Compound & Symmetry & System & Functional & Remark & Result \\
\hline
ZnGeO3 ilmenite & - & copper-for-germanium substitution (CuGe), 1 of 8 replaced & HSE06 & - & net spin moment of the cell 1 μB; largest spin moment on one atom 0.819 μB \\
NbPt2 intermetallic & - & (110) thin film, around 10 Å in thickness & GAM & - & theoretical band gap 0.0 eV \\
indium iodide (InI2) & - & (001) thin film, thickness ~11 Å, Br replacing the outermost I atoms & PBEsol & - & mean distance to the nearest neighbour 2.767 Å; height between the outermost atoms 9.460 Å; distance from a replaced site to the nearest atom of the rest of the film 2.528 Å \\
ordered Cd0.4Hg0.2Zn0.4Se & R3m & (11-20) face, film thickness 8.3 Å & HSE06 & - & mean distance to the nearest neighbour 2.512 Å; distance between the film's outermost nuclei 7.115 Å; shortest distance between two atoms 2.397 Å \\
Ru5PdGa6 intermetallic & Immm & (001) face, film thickness 12.7 Å & r²SCAN & - & work function 4.8 eV \\
CdHg2Te3 & I-4m2 & (100) surface, 9.2 Å film & PBEsol & - & theoretical smallest direct gap 0.824 eV \\
VTa2NbC4 & R-3m & (11-20) surface, 4.6 Å film & HSE06 & - & work function 4.1 eV \\
RuCuAl4 intermetallic & I4/mmm & - & OFR2 & - & density of states within about 0.4 eV of the Fermi level 0.467 states/eV per atom \\
orthorhombic BaTiO3 & - & cesium-for-barium substitution (CsBa), 1 of 8 replaced & revPBE0 & - & theoretical gap between filled and empty levels 0.000 eV; largest spin moment on one atom 0.129 μB \\
Ba2 Bi1 N1 Sr1 & P4/mmm & neutral lithium at an interstitial site (Li_i), supercell of 30 atoms & HSE06 & doubtful & theoretical widest gap near the Fermi level 0.532 eV \\
Sn2PtS4Se2 & Cm & sheet, 2 layers & GLLB-SC & - & mean electron effective mass 1.14 electron masses \\
cadmium mercury selenide (CdHg2Se3) & Cmc21 & - & LAK & - & volume 31 Å³ per atom \\